Computed values

compound  symmetry  system  theory  result
TaCo4Ag  F-43m, cubic  -  HSE06  density of states within about 0.4 eV of the Fermi level 0.499 states/eV per atom; spin polarisation near the Fermi level -39.27 %; largest spin moment on one atom 1.907 μB
Ag2V3S6Te  P-62m, hexagonal  -  revTPSS  density of states within about 0.4 eV of the Fermi level 0.442 states/eV per atom
TaNb5Ir2  P-4m2, tetragonal  -  r2SCAN  density of states within about 0.4 eV of the Fermi level 0.660 states/eV per atom
Fe4CoPd2Ni  I4/mmm, tetragonal  -  PBEsol  density of states within about 0.4 eV of the Fermi level 0.899 states/eV per atom; spin polarisation near the Fermi level -45.42 %; largest spin moment on one atom 2.775 μB
La3NiIr2Zn3  P-62m, hexagonal  -  HSE06  density of states within about 0.4 eV of the Fermi level 0.453 states/eV per atom
Ba2IrZn6  P-3m1, trigonal  -  BLYP  density of states within about 0.4 eV of the Fermi level 0.526 states/eV per atom
Y2RuNiGa4  Amm2, orthorhombic  Ta substitutional on Y (Ta_Y) (next to 10 Ga and 3 Ni), 1 in 8  r2SCAN+SOC  density of states within about 0.4 eV of the Fermi level 0.558 states/eV per atom
Ti5Nb3CN7  Cm  -  PBEsol  density of states within about 0.4 eV of the Fermi level 0.407 states/eV per atom
YPdGe2  P21/m  Hf substituting for Y, 1 in 8  HSE06  density of states within about 0.4 eV of the Fermi level 0.260 states/eV per atom
A-site-ordered perovskite LaRu4Cu3O12  -  P substitutional on O (P_O), 1 in 24  r2SCAN+rVV10  density of states within about 0.4 eV of the Fermi level 0.670 states/eV per atom
neptunium monotelluride  Pm-3m, cubic  Se substitutional on Te (Se_Te), 1 in 16  LDA  density of states within about 0.4 eV of the Fermi level 3.104 states/eV per atom; spin polarisation near the Fermi level 84.46 %; net spin moment of the cell 74 μB; largest spin moment on one atom 4.001 μB
Ca2Pd6Si  R-3m, rhombohedral  Sn substitutional on Si (Sn_Si), 1 in 4  HSE06  density of states within about 0.4 eV of the Fermi level 0.195 states/eV per atom